DFT (LDA) gives Sr3PbO4 [Amm2] (remark: doubtful: it includes the strain energy of another functional's geometry) an energy of mixing from PbO and SrO in the Pbcm structure of 0.570 meV/atom.